DFT results

(001) Ag1 Sr8 surface (I4/mmm, #139), slab thickness = 6.6 Å
functional: HISS
density of states within about 0.2 eV of the Fermi energy: 0.946 states/eV per atom

Fe1 Mn1 S2 (P-4m2, #115), two-dimensional (2D) nanosheet, 1 monolayer
functional: rVV10
remark: doubtful: the average over energy may be far from the value at the Fermi level itself, and can even change the other way
density of states within about 0.2 eV of the Fermi energy: 0.644 states/eV per atom